Computed values

With DFT (LDA), we obtain for antipolar orthorhombic (Pbca) HfO2 with Ca on 3.12% of the cation sites and compensating vacancies on 1.56% of the O sites (clamped to the polar phase's (001) plane at +3% biaxial strain, in its own lowest orientation, one quasi-random Hf31CaO63 cell) (remark: not checked against measurements) a pseudocubic short-axis length of 4.838 Å, an intermediate edge length of the pseudocubic cell of 5.130 Å and a longest pseudocubic lattice parameter of 5.341 Å.

With DFT (LDA), we obtain for tetragonal (P42/nmc) ZrO2 with Al on 3.12% of the cation sites, Y on 3.12% of the cation sites and compensating vacancies on 1.56% of the O sites (stress-free, one quasi-random Zr30AlYO63 cell) (remark: not checked against measurements) a pseudocubic short-axis length of 5.032 Å, an intermediate edge length of the pseudocubic cell of 5.036 Å and a longest pseudocubic lattice parameter of 5.100 Å.

Calculations on t-ZrO2:Ga (P42/nmc) with 12.5% Ga on the cation sublattice and 3.12% charge-compensating V_O on the O sublattice (-2% biaxial strain relative to the polar phase's (111) plane, lowest-energy orientation for this phase, one Zr28Ga4O62 SQS cell) with r2SCAN+rVV10 (remark: not checked against measurements; the tetragonal cell is distorted, and is tetragonal only on average) yield a pseudocubic short-axis length of 5.053 Å, an intermediate edge length of the pseudocubic cell of 5.091 Å and a longest pseudocubic lattice parameter of 5.150 Å.

Calculations on polar o-ZrO2 with 6.25% of the cations replaced by Ce (-2% biaxial strain relative to the polar phase's (111) plane, lowest-energy orientation for this phase, one Zr30Ce2O64 SQS cell) with r2SCAN+rVV10 (remark: not checked against measurements) yield a pseudocubic short-axis length of 5.064 Å, an intermediate edge length of the pseudocubic cell of 5.080 Å and a longest pseudocubic lattice parameter of 5.238 Å.

With DFT (r2SCAN), we obtain for monoclinic (P21/c) Hf0.5Zr0.5O2 with In on 12.5% of the cation sites and compensating vacancies on 3.12% of the O sites (stress-free, one quasi-random Hf14Zr14In4O62 cell) (remark: not checked against measurements) a pseudocubic short-axis length of 5.165 Å, an intermediate edge length of the pseudocubic cell of 5.191 Å and a longest pseudocubic lattice parameter of 5.329 Å.

With DFT (r2SCAN), we obtain for monoclinic (P21/c) Hf0.5Zr0.5O2 with Sn on 12.5% of the cation sites (stress-free, one quasi-random Hf14Zr14Sn4O64 cell) (remark: not checked against measurements) a pseudocubic short-axis length of 5.134 Å, an intermediate edge length of the pseudocubic cell of 5.178 Å and a longest pseudocubic lattice parameter of 5.335 Å.

With DFT (PBEsol), we obtain for O-deficient, Al-doped monoclinic ZrO2 (P21/c), 6.25% of cation sites holding Al and 1.56% of O sites empty for charge neutrality (-2% biaxial strain relative to the polar phase's (001) plane, lowest-energy orientation for this phase, one Zr30Al2O63 SQS cell) (remark: not checked against measurements) a pseudocubic short-axis length of 4.933 Å, an intermediate edge length of the pseudocubic cell of 5.136 Å and a longest pseudocubic lattice parameter of 5.361 Å.

With r2SCAN+rVV10, we obtain for tetragonal (P42/nmc) Hf0.5Zr0.5O2 with Nb on 6.25% of the cation sites and N on 3.12% of the anion sites (stress-free, one quasi-random Hf15Zr15Nb2O62N2 cell) (remark: not checked against measurements) a pseudocubic short-axis length of 5.064 Å, an intermediate edge length of the pseudocubic cell of 5.065 Å and a longest pseudocubic lattice parameter of 5.201 Å.

Calculations on tetragonal (P42/nmc) Hf0.5Zr0.5O2 with Co on 6.25% of the cation sites and compensating vacancies on 3.12% of the O sites (stress-free, one quasi-random Hf15Zr15Co2O62 cell) with hybrid DFT (HSE06) (remark: not checked against measurements; the tetragonal cell is distorted, and is tetragonal only on average) yield a pseudocubic short-axis length of 5.069 Å, an intermediate edge length of the pseudocubic cell of 5.075 Å and a longest pseudocubic lattice parameter of 5.158 Å.

Calculations on polar orthorhombic (Pca21) HfO2 with Ce on 6.25% of the cation sites (clamped to the polar phase's (001) plane at -1% biaxial strain, in its own lowest orientation, one quasi-random Hf30Ce2O64 cell) with DFT (LDA) (remark: not checked against measurements) yield a pseudocubic short-axis length of 4.956 Å, an intermediate edge length of the pseudocubic cell of 5.063 Å and a longest pseudocubic lattice parameter of 5.148 Å.

Calculations on P21/c-phase Hf0.5Zr0.5O2 with an uncompensated oxygen-vacancy concentration of 3.12% of oxygen sites (0% biaxial strain relative to the polar phase's (001) plane, lowest-energy orientation for this phase, one Hf16Zr16O62 SQS cell) with DFT (PBEsol) (remark: not checked against measurements) yield a pseudocubic short-axis length of 5.036 Å, an intermediate edge length of the pseudocubic cell of 5.238 Å and a longest pseudocubic lattice parameter of 5.249 Å.

Calculations on polar Pca2₁ Hf0.5Zr0.5O2 containing Y on 6.25% of cation sites together with compensating O-site vacancies on 1.56% of O sites (+1% biaxial strain relative to the polar phase's (111) plane, lowest-energy orientation for this phase, one Hf15Zr15Y2O63 SQS cell) with DFT (LDA) (remark: not checked against measurements) yield a pseudocubic short-axis length of 5.034 Å, an intermediate edge length of the pseudocubic cell of 5.063 Å and a longest pseudocubic lattice parameter of 5.223 Å.